| compound | symmetry | method | remark | formation energy referenced to the P2 phases of HfSiO4 and ZrSiO4 [meV atom⁻¹] |
|---|---|---|---|---|
| Hf2ZrSi3O12 | P1 | DFT (PBE) | doubtful: it includes the strain energy of another functional's geometry | -0.522 |